Calculated properties

compound  space group  case  functional  distance from the Cu atom to its nearest neighbour, N (charge -3) [Å]  displacement of the Cu atom from the lattice site (charge -3) [Å]
Si2CN4  Aea2  Cu on C's site  DD-RSH-CAM  1.87  0.84